1. Au₂PdIn (space group No. 156): DFT (LDA) (remark: doubtful) ⟨v_F⟩ 7.841 10⁵ m/s